Relaxed structures from a DFT study of Co at the coherent interface of Cu(111) with two sheets of h-BN

They can include metastable forms and reference structures, such as a clean host or a free molecule. Learned potentials proposed many of the starting structures, and made any amorphous part.

A slab (B24CoCu83N24, net moment 1.8 μB), relaxed in r2SCAN+rVV10 with the first 36 atoms held:
132
Lattice="7.5523 4.3603 0 -7.5523 4.3603 0 0 0 31.69" pbc="T T F"
B -1.234 2.165 9.799
B 1.283 2.165 9.799
N -2.493 2.891 9.792
N 0.024 2.891 9.792
N 2.542 2.891 9.792
B -5.011 4.345 9.799
B -2.493 4.345 9.799
B 0.024 4.345 9.799
B 2.542 4.345 9.799
B 5.059 4.345 9.799
N -6.269 5.071 9.792
N -3.752 5.072 9.792
N -1.234 5.072 9.792
N 1.283 5.072 9.792
N 3.801 5.072 9.792
N 6.318 5.072 9.792
B -3.752 6.525 9.799
B -1.234 6.525 9.799
B 1.283 6.525 9.799
B 3.801 6.525 9.799
N -2.493 7.251 9.792
N 0.024 7.252 9.792
N 2.542 7.252 9.792
B 0.024 8.705 9.799
Cu -2.493 2.891 12.914
Cu 0.024 2.891 12.914
Cu 2.542 2.891 12.914
Cu -6.269 5.071 12.914
Cu -3.752 5.072 12.914
Cu -1.234 5.072 12.914
Cu 1.283 5.072 12.914
Cu 3.801 5.072 12.914
Cu 6.318 5.072 12.914
Cu -2.493 7.251 12.914
Cu 0.024 7.252 12.914
Cu 2.542 7.252 12.914
N -1.235 2.165 6.497
N 1.282 2.165 6.497
B -2.494 2.891 6.499
B 0.023 2.891 6.499
B 2.541 2.891 6.499
N -5.011 4.345 6.497
N -2.494 4.345 6.497
N 0.024 4.345 6.497
N 2.541 4.345 6.497
N 5.059 4.345 6.497
B -6.27 5.071 6.499
B -3.753 5.071 6.499
B -1.235 5.071 6.499
B 1.282 5.071 6.499
B 3.8 5.071 6.499
B 6.317 5.071 6.499
N -3.753 6.525 6.497
N -1.235 6.525 6.497
N 1.282 6.525 6.497
N 3.8 6.525 6.497
B -2.494 7.252 6.499
B 0.023 7.252 6.499
B 2.541 7.252 6.499
N 0.023 8.705 6.497
Cu -1.235 2.165 14.948
Cu 1.283 2.165 14.948
Cu -5.011 4.345 14.948
Cu -2.494 4.345 14.948
Cu 0.024 4.345 14.948
Cu 2.541 4.345 14.948
Cu 5.059 4.345 14.948
Cu -3.752 6.525 14.948
Cu -1.235 6.525 14.948
Cu 1.283 6.525 14.948
Cu 3.8 6.525 14.948
Cu 0.024 8.705 14.948
Cu -2.488 1.44 16.999
Cu 0.028 1.441 16.998
Cu -6.265 3.621 16.999
Cu -3.748 3.621 16.999
Cu -1.23 3.621 16.999
Cu 1.287 3.621 16.999
Cu 3.805 3.62 16.998
Cu -5.006 5.801 16.999
Cu -2.488 5.801 16.999
Cu 0.029 5.801 16.998
Cu 2.546 5.801 16.999
Cu -1.23 7.981 16.999
Cu -1.232 0.713 19.055
Cu -5.008 2.893 19.054
Cu -2.49 2.893 19.055
Cu 0.027 2.893 19.055
Cu 2.545 2.893 19.055
Cu -6.267 5.074 19.055
Cu -3.749 5.074 19.055
Cu -1.231 5.073 19.055
Cu 1.286 5.073 19.055
Cu 3.804 5.073 19.055
Cu -2.491 7.253 19.055
Cu 0.027 7.253 19.055
Cu -3.75 2.167 21.113
Cu -1.234 2.167 21.114
Cu 1.285 2.166 21.111
Cu -7.527 4.347 21.111
Cu -5.008 4.345 21.113
Cu -2.491 4.346 21.113
Cu 0.027 4.347 21.111
Cu 2.545 4.345 21.111
Cu 5.061 4.345 21.111
Cu -3.749 6.524 21.114
Cu -1.231 6.526 21.111
Cu 1.288 6.528 21.114
Cu -2.485 1.44 23.164
Cu 0.031 1.443 23.162
Cu -6.264 3.623 23.164
Co -3.745 3.622 23.18
Cu -1.225 3.623 23.165
Cu 1.291 3.623 23.163
Cu 3.808 3.621 23.162
Cu -5.005 5.804 23.164
Cu -2.484 5.804 23.165
Cu 0.033 5.803 23.163
Cu 2.548 5.8 23.164
Cu -1.226 7.983 23.163
Cu -1.225 0.714 25.203
Cu -5.008 2.893 25.207
Cu -2.482 2.894 25.208
Cu 0.034 2.894 25.204
Cu 2.549 2.898 25.203
Cu -6.264 5.077 25.199
Cu -3.744 5.08 25.208
Cu -1.226 5.077 25.2
Cu 1.287 5.074 25.204
Cu 3.808 5.073 25.199
Cu -2.486 7.259 25.204
Cu 0.029 7.254 25.204

A slab (B24CoCu83N24, net moment 1.9 μB), relaxed in r2SCAN+rVV10 with the first 36 atoms held:
132
Lattice="7.5523 4.3603 0 -7.5523 4.3603 0 0 0 31.69" pbc="T T F"
B -1.234 2.165 9.799
B 1.283 2.165 9.799
N -2.493 2.891 9.792
N 0.024 2.891 9.792
N 2.542 2.891 9.792
B -5.011 4.345 9.799
B -2.493 4.345 9.799
B 0.024 4.345 9.799
B 2.542 4.345 9.799
B 5.059 4.345 9.799
N -6.269 5.071 9.792
N -3.752 5.072 9.792
N -1.234 5.072 9.792
N 1.283 5.072 9.792
N 3.801 5.072 9.792
N 6.318 5.072 9.792
B -3.752 6.525 9.799
B -1.234 6.525 9.799
B 1.283 6.525 9.799
B 3.801 6.525 9.799
N -2.493 7.251 9.792
N 0.024 7.252 9.792
N 2.542 7.252 9.792
B 0.024 8.705 9.799
Cu -2.493 2.891 12.914
Cu 0.024 2.891 12.914
Cu 2.542 2.891 12.914
Cu -6.269 5.071 12.914
Cu -3.752 5.072 12.914
Cu -1.234 5.072 12.914
Cu 1.283 5.072 12.914
Cu 3.801 5.072 12.914
Cu 6.318 5.072 12.914
Cu -2.493 7.251 12.914
Cu 0.024 7.252 12.914
Cu 2.542 7.252 12.914
B -1.232 0.712 6.499
N -3.75 2.165 6.497
N -1.232 2.165 6.497
N 1.285 2.165 6.497
B -5.008 2.892 6.499
B -2.491 2.892 6.499
B 0.026 2.892 6.499
B 2.544 2.892 6.499
N -7.526 4.346 6.497
N -5.008 4.346 6.497
N -2.491 4.346 6.497
N 0.027 4.346 6.497
N 2.544 4.346 6.497
N 5.061 4.346 6.497
B -6.267 5.072 6.5
B -3.75 5.072 6.499
B -1.232 5.072 6.499
B 1.285 5.072 6.499
B 3.803 5.072 6.499
N -3.75 6.526 6.497
N -1.232 6.526 6.497
N 1.285 6.526 6.497
B -2.491 7.252 6.499
B 0.026 7.252 6.499
Cu -1.234 2.165 14.948
Cu 1.283 2.165 14.948
Cu -5.01 4.345 14.948
Cu -2.493 4.345 14.948
Cu 0.024 4.345 14.948
Cu 2.542 4.345 14.948
Cu 5.059 4.345 14.948
Cu -3.752 6.525 14.948
Cu -1.234 6.525 14.948
Cu 1.283 6.525 14.948
Cu 3.801 6.525 14.948
Cu 0.025 8.705 14.948
Cu -2.487 1.441 16.999
Cu 0.03 1.442 16.999
Cu -6.263 3.621 16.999
Cu -3.746 3.622 16.999
Cu -1.228 3.622 16.999
Cu 1.289 3.621 16.999
Cu 3.806 3.621 16.999
Cu -5.005 5.802 16.998
Cu -2.487 5.801 16.999
Cu 0.03 5.802 16.999
Cu 2.548 5.802 16.999
Cu -1.228 7.982 16.998
Cu -1.23 0.714 19.056
Cu -5.006 2.893 19.056
Cu -2.49 2.894 19.055
Cu 0.028 2.894 19.056
Cu 2.546 2.894 19.055
Cu -6.265 5.074 19.053
Cu -3.747 5.074 19.055
Cu -1.23 5.075 19.057
Cu 1.287 5.074 19.055
Cu 3.805 5.074 19.057
Cu -2.486 7.256 19.053
Cu 0.029 7.254 19.056
Cu -3.749 2.167 21.114
Cu -1.233 2.169 21.113
Cu 1.288 2.166 21.11
Cu -7.524 4.347 21.113
Cu -5.006 4.348 21.11
Cu -2.491 4.349 21.114
Cu 0.027 4.346 21.114
Cu 2.546 4.345 21.114
Cu 5.066 4.348 21.115
Cu -3.742 6.531 21.107
Cu -1.228 6.529 21.115
Cu 1.288 6.525 21.114
Cu -2.486 1.444 23.166
Cu 0.03 1.447 23.16
Cu -6.259 3.621 23.161
Cu -3.748 3.621 23.166
Cu -1.231 3.625 23.166
Cu 1.289 3.619 23.164
Cu 3.812 3.625 23.165
Cu -4.99 5.81 23.151
Cu -2.482 5.805 23.165
Cu 0.034 5.801 23.166
Cu 2.549 5.798 23.167
Cu -1.222 7.985 23.172
Cu -1.226 0.721 25.211
Cu -2.488 2.895 25.206
Cu 0.022 2.911 25.211
Cu 2.543 2.897 25.204
Co -6.264 5.075 25.166
Cu -3.75 5.071 25.204
Cu -1.233 5.08 25.204
Cu 1.289 5.073 25.205
Cu 3.811 5.069 25.204
Cu 0.036 7.25 25.211
Cu 2.555 7.239 25.212
Cu -2.487 7.255 25.208

A slab (B24CoCu84N24, net moment 2.9 μB), relaxed in r2SCAN+rVV10 with the first 36 atoms held:
133
Lattice="7.5523 4.3603 0 -7.5523 4.3603 0 0 0 31.69" pbc="T T F"
B -1.234 2.165 9.799
B 1.283 2.165 9.799
N -2.493 2.891 9.792
N 0.024 2.891 9.792
N 2.542 2.891 9.792
B -5.011 4.345 9.799
B -2.493 4.345 9.799
B 0.024 4.345 9.799
B 2.542 4.345 9.799
B 5.059 4.345 9.799
N -6.269 5.071 9.792
N -3.752 5.072 9.792
N -1.234 5.072 9.792
N 1.283 5.072 9.792
N 3.801 5.072 9.792
N 6.318 5.072 9.792
B -3.752 6.525 9.799
B -1.234 6.525 9.799
B 1.283 6.525 9.799
B 3.801 6.525 9.799
N -2.493 7.251 9.792
N 0.024 7.252 9.792
N 2.542 7.252 9.792
B 0.024 8.705 9.799
Cu -2.493 2.891 12.914
Cu 0.024 2.891 12.914
Cu 2.542 2.891 12.914
Cu -6.269 5.071 12.914
Cu -3.752 5.072 12.914
Cu -1.234 5.072 12.914
Cu 1.283 5.072 12.914
Cu 3.801 5.072 12.914
Cu 6.318 5.072 12.914
Cu -2.493 7.251 12.914
Cu 0.024 7.252 12.914
Cu 2.542 7.252 12.914
Co 0.022 1.435 4.709
N -1.236 2.165 6.521
N 1.283 2.165 6.521
B -2.503 2.896 6.5
B 0.024 2.909 6.512
B 2.551 2.896 6.5
N -5.003 4.339 6.51
N -2.492 4.345 6.495
N 2.54 4.345 6.495
N 5.05 4.339 6.51
N 0.024 4.354 6.51
B -6.255 5.062 6.512
B -3.75 5.07 6.5
B -1.236 5.074 6.5
B 1.283 5.074 6.5
B 3.797 5.07 6.5
B 6.302 5.062 6.511
N -3.753 6.523 6.495
N -1.236 6.526 6.495
N 1.283 6.526 6.495
N 3.8 6.523 6.495
B -2.496 7.249 6.5
B 0.024 7.24 6.5
B 2.543 7.249 6.501
N 0.024 8.704 6.521
Cu -1.234 2.165 14.949
Cu 1.283 2.165 14.949
Cu -5.01 4.345 14.949
Cu -2.493 4.345 14.949
Cu 0.024 4.345 14.949
Cu 2.542 4.345 14.949
Cu 5.059 4.345 14.949
Cu -3.752 6.525 14.949
Cu -1.234 6.525 14.949
Cu 1.283 6.525 14.949
Cu 3.801 6.525 14.949
Cu 0.024 8.705 14.949
Cu -2.487 1.441 17
Cu 0.03 1.441 17
Cu -6.264 3.622 17
Cu -3.746 3.622 17
Cu -1.229 3.622 17
Cu 1.289 3.622 17
Cu 3.806 3.622 17
Cu -5.005 5.802 17
Cu -2.488 5.802 17
Cu 0.03 5.802 17
Cu 2.547 5.802 17
Cu -1.229 7.982 17
Cu -1.23 0.714 19.057
Cu -5.007 2.894 19.057
Cu -2.489 2.894 19.057
Cu 0.028 2.894 19.057
Cu 2.546 2.894 19.057
Cu -6.265 5.074 19.057
Cu -3.748 5.074 19.057
Cu -1.23 5.074 19.057
Cu 1.287 5.074 19.057
Cu 3.805 5.074 19.057
Cu -2.489 7.254 19.057
Cu 0.028 7.254 19.057
Cu -3.748 2.167 21.114
Cu -1.23 2.167 21.114
Cu 1.287 2.167 21.114
Cu -7.524 4.347 21.114
Cu -5.006 4.348 21.114
Cu -2.489 4.348 21.114
Cu 0.029 4.348 21.114
Cu 2.546 4.348 21.114
Cu 5.063 4.347 21.114
Cu -3.748 6.528 21.114
Cu -1.23 6.528 21.114
Cu 1.287 6.528 21.114
Cu -2.484 1.444 23.165
Cu 0.034 1.444 23.165
Cu -6.26 3.624 23.165
Cu -3.742 3.624 23.165
Cu -1.225 3.624 23.165
Cu 1.292 3.624 23.165
Cu 3.81 3.624 23.165
Cu -5.001 5.804 23.165
Cu -2.484 5.804 23.165
Cu 0.034 5.804 23.165
Cu 2.551 5.804 23.165
Cu -1.225 7.984 23.165
Cu -1.226 0.717 25.204
Cu -5.002 2.897 25.204
Cu -2.484 2.897 25.204
Cu 0.033 2.897 25.204
Cu 2.55 2.897 25.204
Cu -6.261 5.077 25.204
Cu -3.743 5.077 25.204
Cu -1.226 5.077 25.204
Cu 1.292 5.077 25.204
Cu 3.809 5.077 25.204
Cu -2.484 7.257 25.204
Cu 0.033 7.257 25.204
